First-principles data

c-Si, C_Si–Cr_i, charge 0, spin 2, about Cs symmetry, nucleus: Cr with 1 C at 2.08 Å and 8 Si at 2.39 to 2.95 Å, part of the defect and with the most spin; DD-PBE0 on HSE06 geometries (remark: transition-metal guests' couplings missed their lab check; the orbital term is left out, and may be large); isotropic component of the chromium-53 hyperfine tensor: 8.82 MHz; chromium-53 anisotropic hyperfine coupling T (A∥ = a_iso + 2T): -2.89 MHz
monoclinic HfO2 [P21/c], Cr on Hf's site, charge -2, spin 2, about C1 symmetry, nucleus: Cr with 4 O at 1.98 to 2.13 Å, part of the defect and with the most spin; PBEsol on HSE06 geometries (remark: transition-metal guests' couplings missed their lab check; the orbital term is left out, and may be large); isotropic component of the chromium-53 hyperfine tensor: 11.8 MHz; chromium-53 anisotropic hyperfine coupling T (A∥ = a_iso + 2T): -4.78 MHz
monoclinic Ga2O3, Cr_Ga defect, charge 0, spin 3/2, on the Ga site with 6 O at a mean 2.00 Å, about Cs symmetry, nucleus: Cr with 6 O at 1.96 to 2.04 Å, part of the defect and with the most spin; PBEsol on HSE06 geometries (remark: transition-metal guests' couplings missed their lab check; the orbital term is left out, and may be large); isotropic component of the chromium-53 hyperfine tensor: 27.4 MHz; chromium-53 anisotropic hyperfine coupling T (A∥ = a_iso + 2T): -0.89 MHz
4H-SiC, Cr_Si defect, 4H polytype, charge +1, spin 1/2, on the hexagonal site of Si, about C1 symmetry, nucleus: Cr with 4 C at 1.89 to 1.90 Å, part of the defect and with the most spin; DD-PBE0 on HSE06 geometries (remark: transition-metal guests' couplings missed their lab check; the orbital term is left out, and may be large); isotropic component of the chromium-53 hyperfine tensor: 16.5 MHz; chromium-53 anisotropic hyperfine coupling T (A∥ = a_iso + 2T): 19.3 MHz
ZnGaInO4 [P2/m], Cr_Ga defect, Ga and Zn ordered in rows, charge +1, spin 1, about Cs symmetry, nucleus: Cr with 5 O at 1.75 to 2.09 Å, part of the defect and with the most spin; PBEsol on HSE06 geometries (remark: transition-metal guests' couplings missed their lab check; the orbital term is left out, and may be large); isotropic component of the chromium-53 hyperfine tensor: 24.8 MHz; chromium-53 anisotropic hyperfine coupling T (A∥ = a_iso + 2T): -11.0 MHz